First-principles data

C2H7N4NaO2 (Pnma) | r2SCAN+rVV10 | mean Bader charge (Na) 0.89 e | mean Bader charge (C) 0.53 e | mean Bader charge (O) -1.27 e | mean Bader charge (N) -0.50 e | mean Bader charge (H) 0.37 e
Mo2Ni6P3 (Pmmn) | r2SCAN | mean Bader charge (Mo) 0.87 e | mean Bader charge (Ni) 0.03 e | mean Bader charge (P) -0.64 e
Al4Au3Sr (P4/mmm) | r2SCAN | mean Bader charge (Sr) 1.43 e | mean Bader charge (Au) -2.78 e | mean Bader charge (Al) 1.73 e
In2LaSr (P21/m) | r2SCAN | mean Bader charge (Sr) 1.34 e | mean Bader charge (La) 1.33 e | mean Bader charge (In) -1.33 e
I4O12Zr (P4/n) | r2SCAN+rVV10 | mean Bader charge (Zr) 2.76 e | mean Bader charge (I) 2.74 e | mean Bader charge (O) -1.14 e
Ga5O12Sm3 garnet | r2SCAN | mean Bader charge (Sm) 2.23 e | mean Bader charge (Ga) 1.95 e | mean Bader charge (O) -1.37 e
FSiSr (R-3m) | r2SCAN | mean Bader charge (Sr) 1.55 e | mean Bader charge (Si) -0.67 e | mean Bader charge (F) -0.88 e
rosiaite-type CaO6Sb2 | r2SCAN | mean Bader charge (Ca) 1.69 e | mean Bader charge (Sb) 3.05 e | mean Bader charge (O) -1.30 e
BCaNi2 (P6222) | r2SCAN | mean Bader charge (Ca) 1.33 e | mean Bader charge (Ni) -0.39 e | mean Bader charge (B) -0.55 e
Ir3PdSi4Sr2 (P-4m2) | r2SCAN | mean Bader charge (Sr) 1.38 e | mean Bader charge (Ir) -1.73 e | mean Bader charge (Pd) -0.66 e | mean Bader charge (Si) 0.77 e
MgO4Rb6 (P63mc) | r2SCAN | mean Bader charge (Rb) 0.77 e | mean Bader charge (Mg) 1.70 e | mean Bader charge (O) -1.58 e
BaGaInMg2 (I4mm) | r2SCAN | mean Bader charge (Ba) 1.20 e | mean Bader charge (Mg) 1.30 e | mean Bader charge (In) -1.78 e | mean Bader charge (Ga) -2.01 e
Ba2Bi2O5 (P21/c) | r2SCAN | mean Bader charge (Ba) 1.58 e | mean Bader charge (Bi) 1.70 e | mean Bader charge (O) -1.31 e
AsCu2 (P4/nmm) | r2SCAN | mean Bader charge (Cu) 0.21 e | mean Bader charge (As) -0.42 e
AlAu2GaLa (P4/nmm) | r2SCAN | mean Bader charge (La) 1.63 e | mean Bader charge (Au) -1.76 e | mean Bader charge (Ga) 0.26 e | mean Bader charge (Al) 1.63 e
Cu3MnPd6 (P21/m) | r2SCAN | mean Bader charge (Mn) 0.90 e | mean Bader charge (Pd) -0.28 e | mean Bader charge (Cu) 0.26 e
AuInS2 (P21) | r2SCAN+rVV10 | mean Bader charge (Au) 0.18 e | mean Bader charge (In) 1.39 e | mean Bader charge (S) -0.79 e
EuI6Pb2 (R-3m) | r2SCAN+rVV10 | mean Bader charge (Pb) 1.00 e | mean Bader charge (Eu) 1.46 e | mean Bader charge (I) -0.58 e
Y2Pt6GaB (R-3m) | r2SCAN | mean Bader charge (Y) 1.88 e | mean Bader charge (Pt) -0.79 e | mean Bader charge (Ga) 0.63 e | mean Bader charge (B) 0.36 e
MgZn23Zr6 (Fm-3m) | r2SCAN | mean Bader charge (Mg) 1.55 e | mean Bader charge (Zr) 1.39 e | mean Bader charge (Zn) -0.43 e
Ag5Pd2Pt (Pbam) | r2SCAN | mean Bader charge (Pd) -0.14 e | mean Bader charge (Pt) -0.38 e | mean Bader charge (Ag) 0.13 e
F6FeHf (Immm) | r2SCAN+U | mean Bader charge (Fe) 1.66 e | mean Bader charge (Hf) 2.94 e | mean Bader charge (F) -0.77 e
O2Zr (C2/m) | r2SCAN | mean Bader charge (Zr) 2.67 e | mean Bader charge (O) -1.34 e
LaPdRh (Imma) | r2SCAN | mean Bader charge (La) 1.36 e | mean Bader charge (Rh) -0.72 e | mean Bader charge (Pd) -0.65 e
B2BiCaO6 (R-3) | r2SCAN | mean Bader charge (Ca) 1.66 e | mean Bader charge (Bi) 2.28 e | mean Bader charge (B) 2.41 e | mean Bader charge (O) -1.46 e
CuRh2Zr3 (P4/mmm) | r2SCAN | mean Bader charge (Zr) 1.49 e | mean Bader charge (Rh) -1.62 e | mean Bader charge (Cu) -1.22 e
Y3MgCu8 (R3m) | r2SCAN | mean Bader charge (Y) 1.51 e | mean Bader charge (Mg) 1.49 e | mean Bader charge (Cu) -0.75 e
MgP2Rh2 (I4/mmm) | r2SCAN | mean Bader charge (Mg) 1.67 e | mean Bader charge (Rh) -0.46 e | mean Bader charge (P) -0.37 e
Ca3In8Zn3 (Immm) | r2SCAN | mean Bader charge (Ca) 1.34 e | mean Bader charge (Zn) -0.19 e | mean Bader charge (In) -0.43 e
Cl8Cu2KV (P-1) | r2SCAN+rVV10 | mean Bader charge (K) 0.88 e | mean Bader charge (Cu) 0.87 e | mean Bader charge (V) 1.89 e | mean Bader charge (Cl) -0.56 e
KPrCr2O8 (P-3m1) | r2SCAN | mean Bader charge (K) 0.90 e | mean Bader charge (Pr) 2.35 e | mean Bader charge (Cr) 2.21 e | mean Bader charge (O) -0.96 e
Mo2S2Sb (P21/m) | r2SCAN | mean Bader charge (Mo) 0.93 e | mean Bader charge (Sb) -0.35 e | mean Bader charge (S) -0.76 e